Simulation summary

Task: estimate the LDA result for Ga<sub>4</sub>O<sub>7</sub>Sr (space group C2/c, #15) (+1.5% strain applied along the [010] axis).
Answer: calculated minimum direct energy gap 2.446 eV